First-principles data

Calculations on the reaction I(g) → I(surface) on initially clean Si(100)-p(2×2) with buckled dimers after adsorption of 13.5 I atoms per nm² (1.18 nm² supercell) with rev-vdW-DF2//r²SCAN+rVV10 (remark: r2SCAN+rVV10 missed its lab check on metals; a rebuilt layer, which a real surface needn't reach) yield an integral reaction energy at this coverage, averaged from zero coverage of -2.08 eV.